{"compound": "VRhPdAu", "space_group": "P4mm, No. 99", "method": "r2SCAN meta-GGA", "vanadium 3d occupation number per atom": 3.7, "DOS-weighted average of E − EF over occupied V 3d states [eV]": -2.31, "rhodium 4d occupation number per atom": 8.3, "DOS-weighted average of E − EF over occupied Rh 4d states [eV]": -2.89, "palladium 4d occupation number per atom": 9.3, "DOS-weighted average of E − EF over occupied Pd 4d states [eV]": -3.17}
{"compound": "LaPd2In", "space_group": "Pmma, No. 51", "method": "r2SCAN meta-GGA", "lanthanum 5d occupation number per atom": 2.0, "DOS-weighted average of E − EF over occupied La 5d states [eV]": -2.80, "lanthanum 4f occupation number per atom": 0.2, "DOS-weighted average of E − EF over occupied La 4f states [eV]": -2.24, "palladium 4d occupation number per atom": 9.3, "DOS-weighted average of E − EF over occupied Pd 4d states [eV]": -3.25}
{"compound": "PtAuSn6", "space_group": "C2/m, No. 12", "method": "r2SCAN meta-GGA", "tin 5p occupation number per atom": 2.5, "DOS-weighted average of E − EF over occupied Sn 5p states [eV]": -2.81}
{"compound": "MnPd12Au5", "space_group": "C2/m", "method": "r2SCAN meta-GGA", "manganese 3d occupation number per atom": 5.4, "DOS-weighted average of E − EF over occupied Mn 3d states [eV]": -2.84, "palladium 4d occupation number per atom": 9.4, "DOS-weighted average of E − EF over occupied Pd 4d states [eV]": -2.21, "gold 5d occupation number per atom": 9.7, "DOS-weighted average of E − EF over occupied Au 5d states [eV]": -4.04}